{"compound": "Si-site vacancy in the interface region of SiO2 on a 4H-SiC(1-100) substrate", "system": "5.6 Å into the 4H-SiC from interface 2, at a site bonded to 4 C", "method": "HISS", "remark": "one site in one model; shallow levels aren't counted; the defect moves or rebonds away from this site", "equilibrium defect charge at EF − EV = 0, referenced to the 4H-SiC valence band [e]": 2, "stable charge q for a Fermi energy at the 4H-SiC conduction-band edge [e]": -3}